Simulation summary

* (11-20)-oriented BaAgZn2 surface [R3m], 11.2 Å thick film: HISS calculated band gap Eg 0.0 eV
* TiSn3S8 [P2/m]: TASK calculated band gap Eg 0.9 eV